1. the aqueous equilibrium [Hf(OH)4(H2O)2] + C8H6O4 ⇌ [Hf(C8H4O4)(OH)2(H2O)3] + H2O, ligand, in any protonation state: phthalate: LC-ωPBE-D3(BJ)/SMD//B3LYP-D4 with no outer waters (remark: not checked against measurements, and ωB97M-V/SMD's mean absolute error on binding constants is 9.3 log units) decimal logarithm of the equilibrium constant K at 25 °C 7.3
2. the aqueous equilibrium [TaO(OH)3(H2O)2] + C9H7NO ⇌ [Ta(C9H6NO)(OH)4] + 2 H2O, ligand, in any protonation state: 8-hydroxyquinolinate: ωB97M-V/C-PCM//B3LYP-D4 with no outer waters (remark: not checked against measurements, and ωB97M-V/SMD's mean absolute error on binding constants is 9.3 log units) decimal logarithm of the equilibrium constant K at 25 °C 11.9
3. ligand exchange [Ru(OH)4(H2O)2] + C5H8O2 → [Ru(C5H7O2)(OH)3(H2O)] + 2 H2O in water, ligand, in any protonation state: acetylacetonate: PBE0-D3(BJ)/SMD//B3LYP-D4 with no outer waters (remark: not checked against measurements, and ωB97M-V/SMD's mean absolute error on binding constants is 9.3 log units) decimal logarithm of the equilibrium constant K at 25 °C 10.3
4. C2H4O2 binding to [TiO(C2H4O2)(H2O)4]²⁺ in water (giving [TiO(C2H4O2)2(H2O)3]²⁺ + H2O), ligand, in any protonation state: acetate: r2SCAN-D4/SMD//B3LYP-D4 with no outer waters (remark: not checked against measurements, and ωB97M-V/SMD's mean absolute error on binding constants is 9.3 log units) decimal logarithm of the equilibrium constant K at 25 °C -2.2
5. aqueous speciation reaction [NbO(H3SiO4)(OH)2(H2O)2] + H4SiO4 = [NbO(H3SiO4)2(OH)(H2O)2] + H2O, ligand, in any protonation state: silicate: ωB97M-V/C-PCM//B3LYP-D4 with no outer waters (remark: not checked against measurements, and ωB97M-V/SMD's mean absolute error on binding constants is 9.3 log units) decimal logarithm of the equilibrium constant K at 25 °C 1.6
6. ligand-exchange equilibrium [TaO(C3H2O4)(OH)2(H2O)]⁻ + C3H4O4 ⇌ [Ta(C3H2O4)(C3H3O4)(OH)3]⁻ + H2O in water, ligand, in any protonation state: malonate: ωB97M-V/SMD//B3LYP-D4 with no outer waters (remark: not checked against measurements, and ωB97M-V/SMD's mean absolute error on binding constants is 9.3 log units) decimal logarithm of the equilibrium constant K at 25 °C 3.7, standard Gibbs free energy change for the reaction at 25 °C -21.2 kJ mol⁻¹
7. the aqueous equilibrium [MoO3(HPO4)]²⁻ + H3PO4 + H2O ⇌ [MoO2(HPO4)(H2PO4)(OH)(H2O)]²⁻, ligand, in any protonation state: phosphate: PBE0-D3(BJ)/SMD//B3LYP-D4 with no outer waters (remark: not checked against measurements, and ωB97M-V/SMD's mean absolute error on binding constants is 9.3 log units) decimal logarithm of the equilibrium constant K at 25 °C 3.3
8. conversion of [WO3(OH)]⁻ and C7H6O3 into [WO2(C7H4O3)(OH)(H2O)]⁻ in water, ligand, in any protonation state: salicylate: ωB97M-V/C-PCM//B3LYP-D4 with no outer waters (remark: not checked against measurements, and ωB97M-V/SMD's mean absolute error on binding constants is 9.3 log units) decimal logarithm of the equilibrium constant K at 25 °C 4.3
9. [TiO(C6H4O2)(OH)2]2- + C6H6O2 = [Ti(C6H4O2)2(OH)2]2- + H2O (aqueous), ligand, in any protonation state: catecholate: PBE0-D3(BJ)/SMD//B3LYP-D4 with no outer waters (remark: not checked against measurements, and ωB97M-V/SMD's mean absolute error on binding constants is 9.3 log units) decimal logarithm of the equilibrium constant K at 25 °C 9.8